DFT results

- CdP2O6 in P-31m: DFT (PBEsol) mean electron effective mass 0.37 electron masses
- Cs2AuAs in Cmcm: DFT (r2SCAN) mean electron effective mass 0.42 electron masses
- Cd4STe3 in Pmn21: optPBE-vdW mean electron effective mass 0.06 electron masses
- Cd1 Cu2 S3 Se1 Si1 in Cm, no. 8: DFT (r2SCAN) mean electron effective mass 0.19 electron masses